First-principles data

formula	space group	system	method	remark	result
diamond cubic Si	Fd-3m	Bi on Si's site next to interstitial N, charge +1, spin 1/2, about Cs symmetry, nucleus: Si with 1 N at 1.76 Å and 3 Si at 2.33 to 2.41 Å, 3.08 Å from the atom with the most spin	HSE	sensitive to the k-mesh	atomic spin population (Voronoi partitioning) 0.023 electrons; s-orbital spin population in the atom's PAW sphere 0.006 electrons; p-orbital spin population in the atom's PAW sphere 0.010 electrons; d-orbital spin population in the atom's PAW sphere 0.001 electrons
zircon-type HfSiO4	-	point defect Ni_Hf, charge -2, spin 1, about C2v symmetry, nucleus: Ni with 6 O at 2.07 to 2.20 Å, part of the defect and with the most spin	r²SCAN on HSE06 geometries	not checked against measurements	nuclear quadrupole coupling constant e²qQ/h of ⁶¹Ni -13.5 MHz
bare SnO2(110) in the rutile structure	-	ordered monolayer of the carboxylic acid C13H23F3O2 (R-COOH → RCOO* + H*, R = 12,12,12-trifluorododecyl, H* on a surface anion)	r²SCAN+rVV10 on rev-vdW-DF2 geometries	not checked against measurements; sensitive to the slab's thickness; a small difference, which magnifies errors	energy change per molecule added on taking the packing density from 2.33 to 3.11 per nm² (negative if energy is released) -2.8 eV
pristine (10-10) surface of wurtzite ZnO	-	ordered monolayer of the amine C12H27N (R-NH2 → RNH2*, R = dodecyl), Γ = 3.98 molecules nm⁻², 2/cell	rev-vdW-DF2	this kind of calculation missed its lab check; such tilts were far too large	average inclination of the tails to the substrate normal 47 degrees
S-substituted InN (P63mc, N-site dopant fraction 6.25%, dopant concentration 2.0×10²¹ cm⁻³)	-	periodic charge-neutral doping, pristine r2SCAN lattice constants, SOC not included	TASK on r²SCAN geometries	the same calculation in HSE06 missed its lab check	c-axis optical effective mass of the undoped host at the same electron density in the rigid-band approximation 0.498 m0; rigid-band optical mass m*_opt perpendicular to c of the undoped crystal at matched electron density 0.539 m0
gaseous GeH3(NEtMe)	-	name: (ethylmethylamino)germane	binary-encounter-Bethe (BEB) theory on G0W0 levels//ωB97X-D3(BJ)	not checked against measurements	E(σ_max) for electron-impact ionization 70 eV
vapor-phase ligand metathesis of MoO2Cl2 with SiF4 giving MoO2ClF and SiClF3	-	-	PBE0-D3(BJ)//ωB97X-D3(BJ)	not checked against measurements	enthalpy change of the reaction at 298 K 55.5 kJ mol⁻¹
amorphous indium zinc oxide with an atomic In:Zn ratio of 1:3	-	O atom (bonded to 4 Zn; 3.55 Å from the defect) at an O vacancy (charge +2; the missing O was bonded to 1 In and 3 Zn; nearest metals Zn at 2.3 Å, Zn at 2.3 Å, Zn at 2.5 Å, In at 2.5 Å and Zn at 3.1 Å)	r²SCAN	such values missed their lab check; a learned potential made the glass; includes a lasting rearrangement of the glass; the sign means little, as η is near 1	¹⁷O quadrupole coupling C_Q (eQV_zz/h) 2.14 MHz; electric-field-gradient (EFG) asymmetry η 0.99
bare monoclinic ZrO2(-111)	-	F atom (bonded to 2 Zr of the surface) of the adsorbed product of the step WF5* → WF4* + F* (earlier: WF6 dissociates at its bond to F), coverage 0.75 per nm²	HSE06 ΔSCF on r²SCAN+rVV10 geometries	its lab check passed, but had no case like this; the product may have lower forms	EB(F 1s) (adsorbate-free surface E_vac = 0, calibrated to one experimental line) 690.04 eV
H/4H-SiC(0001) at a coverage of one H on every surface Si site	-	etch step (*C)3Si• + CF4(g) → (*C)3SiF + CF3(g) (the dangling bond taking F from CF4), A_cell = 0.98 nm²	r²SCAN+rVV10	not checked against measurements; on the hexagonally stacked one of this polytype's two terraces	adsorption energy E_ads before reaction (negative = exothermic) -0.14 eV; ΔE_rxn with reactants and products at infinite separation -1.12 eV; reaction energy ΔEr (free reactants to adsorbed products, desorption excluded) -1.30 eV; desorption energy E_des of the volatile product 0.18 eV
diffusion of the pair of substitutional Al and a vacancy on Ti sites along the (131) twin boundary in C54 TiSi2	-	lattice parameters labelled so that a < b < c	RPBE	not checked against measurements	segregation energy relative to the same defect in bulk TiSi2 (negative = favourable) -1.52 eV
bare Pt(111)	-	ordered monolayer of the phosphonic acid C8H19O3P (R-PO(OH)2 → RPO3H* + ½ H2, R = octyl), 3.75 molecules per nm², 1 per cell	BEEF-vdW on rev-vdW-DF2 geometries	this kind of calculation missed its lab check; such changes were mostly too negative	coating-induced work function change -1.62 eV
Ru(0001), with a quarter layer of O in hcp hollows (2×2)	-	Cl atom (bonded to P; one of 3 alike) of intact adsorbed PCl3, coverage 0.99 per nm²	PBEsol ΔSCF on r²SCAN+rVV10 geometries	its lab check passed, but had no case like this; at best metastable, as a reacted form is lower	binding energy of the Cl 2p3/2 photoemission line (zero at the Fermi level, calibrated using one measured line) 199.01 eV
GaF3(01-12) at its sixfold site	-	reaction Ga* + 3 F* + HCOOH(g) → Ga vacancy + GaF2(HCOO)(g) + HF(g) at a top Ga atom (originally bonded to 6 F), 2.01 nm² cell	RPBE//r²SCAN+rVV10	r2SCAN+rVV10 missed its lab check on which materials etch	overall reaction energy per atom removed 1.80 eV
O_i point defect near the interface of a-Al2O3 on a-SiO2	-	at a depth of 2.7 Å in amorphous Al2O3 from interface 1, bonded to 1 Al + 1 Si for q = 0 and to 3 Al for q = -2	HISS	one site in one model; a metastable level in HSE06; the defect moves or rebonds away from this site; its depth differs with its charge; the same calculation in HSE06 missed its lab check	defect level (0/-1) above EV of a-Al2O3 2.67 eV
amorphous indium gallium oxide with an atomic In:Ga ratio of 3:1	-	O atom (bonded to 3 In; 3.45 Å from the defect) at an O vacancy holding one H (charge -1; as H on metal; the missing O was bonded to 3 In and 1 Ga; nearest metals In at 1.9 Å, In at 2.0 Å, Ga at 2.1 Å, In at 2.7 Å and Ga at 3.7 Å)	r²SCAN	such values missed their lab check; a learned potential made the glass; it may ionize in a larger cell; metals trap two of the electrons, and in HSE06 such forms are almost never as stable as charge +1; the sign means little, as η is near 1	¹⁷O quadrupole coupling C_Q (eQV_zz/h) -2.75 MHz; electric-field-gradient (EFG) asymmetry η 0.97
SiF2I2 adsorbed on the (010) surface of NiSi with mixed Ni/Si termination (lattice parameters b < a < c)	-	-	r²SCAN+rVV10//rev-vdW-DF2	the same calculation in rev-vdW-DF2 missed its lab check on binding energies	harmonic-oscillator adsorption free energy at 10 Pa, 200 °C 0.62 eV; harmonic-oscillator adsorption free energy at 10 Pa, 300 °C 0.87 eV; harmonic-oscillator adsorption free energy at 10 Pa, 400 °C 1.12 eV
orthorhombic HfSi2	Cmcm	freestanding 0.47 nm thick membrane with (110) surface orientation, made, 8-layer slab, Si-terminated on both sides, outermost Si–Si interlayer spacing 0.38 Å before relaxation, transport along [1-10] at 300 K	PBEsol + non-self-consistent spin-orbit coupling on rescaled r²SCAN geometries	not checked against measurements	width-normalized ballistic conductance 2.19 G₀/nm; G_ballistic/A 0.361 ×10¹⁵ S/m²; bulk-normalized ballistic conductance per area 1.42; conductivity relative to bulk at the same constant relaxation time 1.15
wurtzite GaN	P63mc	B_Ga-Li_Ga pair, charge -2, C1 symmetry, local vibrational mode: the 2nd highest of 8 found about its light atoms	r²SCAN	further local modes may be missing; may lie within the host's longitudinal optical band	¹¹B→¹⁰B isotope shift of the harmonic frequency for the defect's B atom 10.0 1/cm; ν_harm(¹⁵N) − ν_harm(¹⁴N) for substitution of one N at a distance of 1.55 Å from the defect B -6.1 1/cm
w-AlN	-	Ge_Al-V_Al pair, charge -1, spin 1/2, about Cs symmetry, nucleus: Al with 4 N at 1.89 to 1.91 Å, 2.79 Å from the atom with the most spin	PBEsol on HSE06 geometries	-	quadrupole coupling constant CQ(²⁷Al) 2.73 MHz; atomic spin population (Voronoi partitioning) 0.001 electrons
bare bixbyite Y2O3(111)	-	F atom (bonded to 3 Y of the surface) of reacted MoF6 (split into F5Mo (on O and Y) and F (on Y)), coverage 0.52 per nm²	HSE06 ΔSCF on r²SCAN+rVV10 geometries	not checked against measurements; other products may be lower	F 1s XPS chemical shift referenced to the F atom bonded to Mo in the free MoF6 molecule -4.60 eV
low-density amorphous InGaZnO4 (5.24 g/cm³)	-	O atom (neighbours Ga at 1.85 Å (which has 4 O), In at 2.06 Å (4 O), In at 2.10 Å (4 O); 2.82 Å from the defect) at an O vacancy with one H 3.7 Å away (charge -1; as H on metal; the missing O was bonded to 1 In and 2 Zn; the metals nearest to the vacant site are In at 1.7 Å, Zn at 1.8 Å, Zn at 1.9 Å, Zn at 2.5 Å and Zn at 3.2 Å)	LAK ΔSCF on r²SCAN geometries	not checked against measurements; a learned potential made the glass; metals trap two of the electrons, and in HSE06 such forms are almost never as stable as charge +1; without the cell's charged background, about 0.2 eV higher per unit of positive charge	O 1s binding energy relative to the average for oxygen in the defect-free film 0.27 eV
SiO2 on Si0.5Ge0.5(001) with the in-plane lattice parameter of the Si0.5Ge0.5 fixed to that of Si	-	Si dangling bond (backed by two Si and one Ge, a centre of the Pb family) near the interface, 0.9 Å into the Si0.5Ge0.5 from interface 1, total charge 0, reaction: Si• + HF → Si-F + H	HSE06 + transition-state theory with a kT/h prefactor	one path at one site in one model; the released atom ends up bonded, not free; an end point may not be fully relaxed; more than one step, with one saddle converged; not checked against measurements	base-10 logarithm of the zero-point-corrected forward rate in s⁻¹ at 125 °C -2.4; base-10 logarithm of the zero-point-corrected forward rate in s⁻¹ at 400 °C 4.1
CuCl (110) surface	-	reaction Cu(CO)* + Cl* → Cu vacancy + CuCl(CO)(g) at a top Cu atom (originally bonded to 3 Cl), 1.60 nm² slab cell	rev-vdW-DF2//r²SCAN+rVV10	not checked against measurements; the whole slab distorted, so it may not be the real surface	desorption energy of the etching product 1.39 eV